Q: What does HSE06 ΔSCF on r2SCAN+rVV10 geometries give for an O atom (bonded to Ru, and to Zn of the surface) of intact adsorbed RuO4 on InGaZnO4 (amorphous, bare surface) (adsorbed at an areal density of 0.86/nm²) (remark: its lab check passed, but had no case like this; one small patch, and a learned potential made the glass; less sure, as electrons probably drifted into a level that the hole pulls down)?
A: The core-level O 1s binding energy (from the vacuum level of the adsorbate-free surface, calibrated to one measured line) is 537.11 eV and the core-level O 1s binding-energy shift (relative to the substrate's own line) is 1.06 eV.